Calculated properties

Formula	Symmetry	Case	Functional	Remark	Result	experimental value
MgSbSe2I	C2/m	+0.8% uniaxial strain along [100]	r2SCAN	-	cell parameter a 13.65 Å; lattice constant b 4.051 Å; length of lattice vector c 10.34 Å; density 5.010 g/cm^3; mean nearest-neighbour distance 2.701 Å; shortest I–neighbor distance in the first coordination shell 2.846 Å	-
ZrCu2Ga	Fm-3m	-	r2SCAN	-	cell parameter a 6.180 Å; density 8.105 g/cm^3; mean nearest-neighbour distance 2.676 Å	-
TaV2MoO6	R3	at 7.5 GPa	r2SCAN	doubtful	cell parameter a 5.013 Å; length of lattice vector c 14.62 Å; density 7.430 g/cm^3; mean nearest-neighbour distance 2.005 Å; shortest O–neighbor distance in the first coordination shell 1.951 Å; distance from oxygen to the furthest atom in its first coordination sphere 2.136 Å	-
SrO2	Cmcm	uniaxial [001] strain of +0.75%	r2SCAN	-	cell parameter a 5.138 Å; lattice constant b 8.263 Å; length of lattice vector c 4.930 Å; density 3.796 g/cm^3; mean nearest-neighbour distance 1.829 Å; shortest O–neighbor distance in the first coordination shell 1.496 Å	unstrained SrO2 (tetragonal, I4/mmm): density 4.7 g/cm³
Zr3Sc3Ru2Pd4	I4/mmm	ε_biax = +0.8% in the (110) plane	r2SCAN	-	cell parameter a 4.609 Å; length of lattice vector c 20.26 Å; density 8.000 g/cm^3; mean nearest-neighbour distance 2.837 Å; shortest Sc–neighbor distance in the first coordination shell 2.823 Å; distance from scandium to the furthest atom in its first coordination sphere 3.434 Å	-
Mo6AlSi	Pm-3	-	r2SCAN	-	cell parameter a 4.915 Å; density 8.822 g/cm^3; mean nearest-neighbour distance 2.515 Å	-
ZnSb2S	R3m	-	r2SCAN+D3(BJ)	-	cell parameter a 3.963 Å; length of lattice vector c 24.13 Å; density 5.176 g/cm^3; mean nearest-neighbour distance 2.569 Å; mean nearest-neighbour (NN) distance of sulfur for a coordination number of 3 2.321 Å	-
HgGa4Sb4Te	R3m	-	r2SCAN	-	cell parameter a 4.379 Å; length of lattice vector c 54.23 Å; density 6.052 g/cm^3; mean nearest-neighbour distance 2.663 Å; shortest Ga–neighbor distance in the first coordination shell 2.633 Å; distance from gallium to the furthest atom in its first coordination sphere 2.672 Å	-